DFT results

When an In atom (with a share of the trapped electrons; neighbours O at 2.09, 2.21, 2.32 and 2.38 Å; nearest metal In at 3.03 Å; 2.85 Å from the defect) at interstitial H (charge -1; as a hydroxyl; nearest metals Zn at 2.5 Å, In at 2.6 Å, In at 2.8 Å, In at 2.9 Å and In at 3.3 Å) in amorphous InGaZnO_x (In/Ga/Zn molar ratio 10/1/1) is calculated with DFT-r2SCAN (remark: not checked against measurements; a learned potential made the glass; it may ionize in a larger cell; metals trap two of the electrons, and in HSE06 such forms are almost never as stable as charge +1; without the cell's charged background, about 0.2 eV higher per unit of positive charge; with the core hole its sign may differ), the initial-state In 1s core-level binding energy shift relative to the In average in the defect-free film is 0.16 eV and the ΔEB(In 1s, initial state) with respect to the same site in the defect-free cell is 0.11 eV.